Simulation summary

Within r2SCAN+D3(BJ)-ATM, Sn substituting for Al in YAlO3 [R32] (1 in 8) is found to have a total spin magnetic moment of the cell of 1 Bohr magnetons and a largest local spin magnetic moment μ_spin of 0.150 Bohr magnetons. The point defect Ta(Mo) in 2H-molybdenum diselenide (biaxial ε_∥ = +3.6% on (0001), doping level 1/8) was studied in HSE06 hybrid DFT (remark: doubtful), where its total spin magnetic moment of the cell equals 0.497 Bohr magnetons and its largest local spin magnetic moment μ_spin equals 0.103 Bohr magnetons. The point defect V(Li)[0] (site 1 of 2) in Li₂TaSbO₆ [R3] (supercell of 40 atoms) was studied in DFT-LDA, where its total spin magnetic moment of the cell equals 0.999 Bohr magnetons and its largest local spin magnetic moment μ_spin equals 0.116 Bohr magnetons. Within PBE+D2, C substituting for N (next to 3 Ga and 3 Sc) in YScGaN3 [P3m1] (1 in 12) (remark: doubtful) is found to have a total spin magnetic moment of the cell of 0.949 Bohr magnetons.